First-principles data

YB6 (space group Pm-3m, No. 221), neutral nitrogen interstitial, 28-atom cell / r2SCAN meta-GGA / displacement d_max of the most displaced host atom: 0.440 Å